Simulation summary

Formula	Symmetry	Theory	Remark	Mg<sub>2</sub>Cd<sub>3</sub>S<sub>2</sub>Te<sub>3</sub>–Mg<sub>2</sub>Zn<sub>3</sub>S<sub>2</sub>Te<sub>3</sub> mixing energy (Imm2 endmembers as reference) [meV/atom]
Mg2Zn2CdS2Te3	Cm	DFT-LDA	doubtful: it includes the strain energy of another functional's geometry	0.344